{"compound": "GaN (wurtzite), Ca content 8.33% and Si content 8.33% of cation sites", "system": "cell and ions relaxed to zero stress, single Ga40Ca4Si4N48 SQS cell", "method": "DFT (LDA)", "remark": "not checked against measurements", "electromechanical coupling kt² [%]": 2.0}
{"compound": "Ta(NMe2)5 adsorbed on hydroxylated bixbyite Y2O3(111), with 3.1 bridging OH per nm²", "system": "non-dissociative adsorption, θ = 0.52 nm⁻²", "method": "r2SCAN+rVV10", "deformation energy of the surface [eV]": 0.65, "deformation energy of the adsorbate [eV]": 1.59, "interaction energy of the deformed adsorbate and surface [eV]": -3.45, "nonlocal dispersion term of the adsorption energy [eV]": -0.94}
{"compound": "atomic H on I-precovered Mo(110) (6.2 I/nm²)", "system": "in-plane cell area 1.12 nm²", "method": "rev-vdW-DF2", "shortest bond from adsorbate H to surface Mo [Å]": 1.92}
{"compound": "amorphous 3:1:1 indium-gallium-zinc oxide", "system": "Ga atom (with a share of the trapped electrons; neighbours O at 1.86, 1.93 and 1.95 Å; nearest metal In at 2.69 Å; 2.95 Å from the defect) at interstitial H (charge -1; as a hydroxyl; nearest metals In at 2.4 Å, In at 2.5 Å, In at 2.9 Å, Ga at 2.9 Å and Ga at 3.3 Å)", "method": "DFT (r2SCAN)", "remark": "not checked against measurements; a learned potential made the glass; metals trap two of the electrons, and in HSE06 such forms are almost never as stable as charge +1; without the cell's charged background, about 0.2 eV higher per unit of positive charge; with the core hole its sign may differ", "initial-state Ga 1s binding-energy shift (relative to its element's mean in the defect-free film) [eV]": 0.25, "initial-state Ga 1s binding-energy shift (relative to the same atom without the defect) [eV]": -0.07}